Computed values

Q: What does r²SCAN+rVV10 on rescaled r²SCAN geometries give for fluorine trapped by the silicon vacancy in VSi2 [P6222] (F next to 2 V and 4 Si, including the vacancy's formation, F taken from F2 gas, removed Si referred to the pure element) (remark: not checked against measurements)?
A: The E_sol (no ZPE) is 0.52 eV and the impurity solution energy after r2SCAN zero-point correction is 0.54 eV.